A neutral Ar interstitial in RbCl2 (I4/mmm) (30-atom cell, Rb-rich) was studied in WC (remark: doubtful: it includes the strain energy of another functional's geometry), where its formation energy equals 0.25 eV.

Within PBEsol+DMFT, Cu3Au-type CrPt₃ is found to have a largest lasting moment of a d shell in the paramagnet of 3.499 μB and a largest instantaneous moment of a d shell of 3.748 μB.

S₂SnSr (Pmn2₁) was studied in PBEsol, where its bulk modulus equals 50 GPa.

Bi_Nb (6-fold site) in hexagonal perovskite Ba₅Nb₄O₁₅ (1 in 4) was studied in HSE06, where its calculated widest gap near the Fermi level equals 3.354 eV and its calculated gap between filled and empty levels equals 3.354 eV. Experiment gives undoped Ba5Nb4O15 (layered perovskite, P-3m1) a band gap of 3.85 eV.

Within r2SCAN, Sb_Bi (site 1 of 2) in Bi₂Ca₂O₇ (Imma) (1 in 8) (remark: doubtful) is found to have a substitution energy of -2.49 eV.

Within PBEsol, neutral V_As (next to 4 Al) in Al₃As₃InSb (Pm) (32-atom cell) (remark: doubtful: the moment doesn't fit the electron count, so bands are partly filled on this k-mesh) is found to have a net spin moment of the cell of 0.558 μB and a largest spin moment on one atom of 0.059 μB.

Within PBEsol+SOC, B₂Fe₂Gd (100) (I4/mmm) (5.4 Å film) is found to have a surface energy of 2.81 J/m2.

Within LDA, a (111)-oriented film of Al₂BIr₆ (about 9 Å thick (on the ordered crystal's own axes), with In for the outermost Al) is found to have a calculated band gap of 0.00 eV.

A neutral In vacancy (site 2 of 6) in In6Al2P5As3 (P1) (32-atom cell) was studied in sX-LDA (remark: doubtful), where its net spin moment of the cell equals 0.500 μB and its largest spin moment on one atom equals 0.334 μB.

Within r2SCAN+rVV10, neutral Au_Sb (next to 2 Co) in AuCo₃Sb₁₂ (R3̄) (32-atom cell) is found to have a density of states within about 0.4 eV of the Fermi level of 0.329 states/eV per atom.

HfTe₄Ti (Imma) was studied in PBEsol, where its density of states within about 0.4 eV of the Fermi level equals 0.431 states/eV per atom.

The (110) surface of YNiCu (Pmma) (9.4 Å film) was studied in PBEsol, where its work function equals 3.23 eV.